First-principles data

Task: estimate the PBEsol ΔSCF on r²SCAN+rVV10 geometries result for chlorinated monoclinic HfO2(-111), with 2.3 terminal Cl and 6.9 bridging Cl per nm² (remark: its lab check passed, but had no case like this; its calibration, in a metal, may not carry over).
Answer: Hf 4f7/2 binding energy (interior line, about 6 Å deep, referenced to the vacuum level, calibrated to one measured line) 22.65 eV